crystal, space group, method, result
Cs3Cl2Br, "P-3m1, #164", PBEsol+D3, conduction-band effective mass 0.37 m0
Ge5Se4Te, I4/mmm, r2SCAN, theoretical density 5.789 g cm⁻³; average distance from each atom to its closest neighbor 2.765 Å; unit cell dimension a 4.031 Å; unit-cell edge length c 28.47 Å; average distance from the Ge site to its 6 nearest neighbors 2.850 Å